At the r2SCAN+rVV10 level, P63/mmc Hf2S(0001)/R-3m KHoS2(10-14), lattice match 2 shows a minimum distance across the interface d_min of 2.58 Å and a dipole-induced potential shift at the interface of 2.03 eV.

According to r2SCAN meta-GGA, LiSr4 in I4/mmm has a calculated bandgap energy of 0.0 eV.

According to HSE06 + spin-orbit coupling, Si0.875Ge0.125/Si on Si(001) has a conduction-band edge of Si above that of Si0.875Ge0.125 of -0.0322 eV, a valence-band edge of Si0.875Ge0.125 above that of Si of 0.132 eV, a calculated band gap of Si0.875Ge0.125 of 1.02 eV and a calculated band gap of Si of 1.12 eV.

At the r2SCAN+rVV10 level, P6/mmm YB2(10-11)/Pnma TiSi(210) shows a work of separation per unit area of 2.30 J m⁻², a minimum distance across the interface d_min of 2.06 Å and a work function difference (YB2 minus TiSi) of -1.16 eV.

At the r2SCAN+rVV10 with HSE06 band edges level, Fm-3m CoSi2(110)/Pmc21 AlGaN2(010) [wurtzite (10-10)], lattice match 4 (remark: this method failed a lab check: a barrier's change between two metals on one substrate) shows a Schottky barrier Φ_n of 1.82 eV and a Schottky barrier Φ_p of 2.57 eV.

At the r2SCAN meta-GGA level, the (100) surface of FeSbTe in P21/c, #14 (NM calculation) shows a VBM depth below vacuum of 4.9 eV.

According to r2SCAN+rVV10, Fm-3m Au(111)/F-43m CdSe(110) (remark: this method failed a lab check: work of separation) has a work of separation per unit area of 0.862 J m⁻².

According to r2SCAN+rVV10 with HSE06 band edges, an Ia-3 La2O3(110)/F-43m GaAs(110) stack has a valence-band edge of La2O3 above that of GaAs of -2.83 eV and a conduction-band edge of La2O3 above that of GaAs of 0.775 eV.

According to r2SCAN+rVV10, Pmn21 Cu2ZnSiS4(010)/R-3m GeSb2Te4(0001) has a work of separation per unit area of 0.283 J m⁻², a minimum distance across the interface d_min of 3.50 Å and a dipole-induced potential shift at the interface of 0.0414 eV.

According to r2SCAN+rVV10 with HSE06 band edges, 1L-ZrSe2/1L-PtSeS (remark: this method failed a lab check: barrier for holes) has a valence-band edge of PtSeS above that of ZrSe2 of -0.712 eV.

At the r2SCAN+rVV10 level, Fm-3m Au(111)/P-3m1 CaMg2Sb2(0001) (remark: this method failed a lab check: work of separation) shows a work of separation per unit area of 1.58 J m⁻².

At the r2SCAN+rVV10 level, R-3c AlF3(10-14)/I-42d CdSnP2(110) shows a work of separation per unit area of 0.671 J m⁻², a minimum distance across the interface d_min of 2.21 Å and a dipole-induced potential shift at the interface of 2.00 eV.

According to r2SCAN+rVV10, I4/mmm In(110)/P2/c GdTaO4(11-1) has a minimum distance across the interface d_min of 2.42 Å and a dipole-induced potential shift at the interface of 0.515 eV.

At the r2SCAN+rVV10 with HSE06 band edges level, a Fd-3m La2Sn2O7(100)/I41/a BaWO4(001) stack shows a valence-band edge of La2Sn2O7 above that of BaWO4 of -0.683 eV and a conduction-band edge of La2Sn2O7 above that of BaWO4 of -2.46 eV.

According to r2SCAN+rVV10 with HSE06 band edges, 1L-ZrSeS/1L-WSe2 has a conduction-band edge of ZrSeS above that of WSe2 of -1.32 eV.

According to r2SCAN+rVV10, Fm-3m Pt(111) on Pnma IrGe(011) has a work of separation per unit area of 3.17 J m⁻², a minimum distance across the interface d_min of 2.33 Å and a work function difference (Pt minus IrGe) of 1.06 eV.

At the r2SCAN+rVV10 level, P-31m Ta2N(11-2-1)/F-43m GaSb(110) (remark: this method failed a lab check: work of separation) shows a work of separation per unit area of 2.12 J m⁻².

According to r2SCAN+rVV10 with HSE06 band edges, a P2/c YTaO4(001)/R-3m CaCN2(01-12) stack has a valence-band edge of YTaO4 above that of CaCN2 of -2.45 eV and a conduction-band edge of YTaO4 above that of CaCN2 of -1.68 eV.

According to r2SCAN+rVV10, F-43m AlP(110) on R3m MoS2(0001) has a work of separation per unit area of 0.250 J m⁻², a minimum distance across the interface d_min of 3.31 Å and a dipole-induced potential shift at the interface of -0.0678 eV.

According to r2SCAN+rVV10 with HSE06 band edges, a Cmcm DyCl3(001)/P63/mmc SrIn2P2(0001) stack (remark: 4f levels left out) has a valence-band edge of DyCl3 above that of SrIn2P2 of -3.57 eV and a conduction-band edge of DyCl3 above that of SrIn2P2 of 0.214 eV.

At the r2SCAN+rVV10 with HSE06 band edges level, P3m1 CuScS2(11-20) on F-43m TiPtSn(100) shows a valence-band edge of CuScS2 above that of TiPtSn of -0.696 eV and a conduction-band edge of CuScS2 above that of TiPtSn of -0.0532 eV.

At the r2SCAN+rVV10 level, F-43m ZnS(110)/Pnma SrCO3(001), lattice match 2 shows a work of separation per unit area of 0.445 J m⁻², a minimum distance across the interface d_min of 2.01 Å and a dipole-induced potential shift at the interface of 2.43 eV.

According to r2SCAN+rVV10, P41212 TeO2(110)/I-42d AgGaS2(101) has a work of separation per unit area of 0.577 J m⁻², a minimum distance across the interface d_min of 1.89 Å and a dipole-induced potential shift at the interface of -0.960 eV.

According to r2SCAN+rVV10, Fm-3m TaC(100)/P63/mmc WS2(0001) (remark: this method failed a lab check: work of separation) has a work of separation per unit area of 0.626 J m⁻².

According to r2SCAN+rVV10, P63/mmc Sm(0001)/Fm-3m GeTe(111) has a minimum distance across the interface d_min of 2.94 Å and a dipole-induced potential shift at the interface of -0.910 eV.

At the r2SCAN+rVV10 level, Fm-3m Cu(100)/C2/m Al2O3(100) (remark: this method failed a lab check: work of separation) shows a work of separation per unit area of 0.624 J m⁻².

At the HSE06 + spin-orbit coupling level, Ge/Al0.5Ga0.5As, coherently strained to (110)-oriented Ge shows a valence-band edge of Ge above that of Al0.5Ga0.5As of 0.913 eV, a calculated band gap of Ge of 0.716 eV and a calculated band gap of Al0.5Ga0.5As of 1.94 eV.

At the r2SCAN+rVV10 level, P4/mbm Hf3Si2(110)/R-3m SnSb2Te4(0001) (remark: this method failed a lab check: work of separation) shows a work of separation per unit area of 2.83 J m⁻².

At the r2SCAN+rVV10 level, Fm-3m Au(100)/Cmcm BaZnOS(010) (remark: this method failed a lab check: work of separation) shows a work of separation per unit area of 0.876 J m⁻².

According to r2SCAN+rVV10 with HSE06 band edges, Fm-3m Ir(110)/P-3m1 SrMg2Sb2(10-11), lattice match 2 (remark: this method failed a lab check: a barrier's change between two metals on one substrate) has a Schottky barrier Φ_n of 0.569 eV and a Schottky barrier Φ_p of 0.726 eV.

At the r2SCAN+rVV10 with HSE06 band edges level, P4/nmm BaHI(001) on Fd-3m Si(111) shows a valence-band edge of BaHI above that of Si of -1.53 eV and a conduction-band edge of BaHI above that of Si of 0.850 eV.

According to HSE06 with r2SCAN's spin-orbit shift, 1L-CaI2/1L-MoSSe has a calculated band gap of MoSSe of 1.94 eV and a calculated band gap of CaI2 of 4.65 eV.